Computed values

According to r2SCAN+rVV10, C7H8CuIN2O2 in P-1 has a mean N Bader volume of 14.7 Å³, a mean H Bader volume of 5.5 Å³, a mean Cu Bader volume of 14.3 Å³, a mean C Bader volume of 8.8 Å³, a mean O Bader volume of 15.0 Å³ and a mean I Bader volume of 41.7 Å³.
According to r2SCAN, AgIrMg2 in Fm-3m has a mean Mg Bader volume of 5.4 Å³, a mean Ir Bader volume of 31.0 Å³ and a mean Ag Bader volume of 22.3 Å³.